Computed values

## luzonite-type Ga3InP4
DFT-LDA results
remark: doubtful: it includes the strain energy of another functional's geometry
ΔE_mix vs. F-43m InP and F-43m GaP: 21.87 meV/atom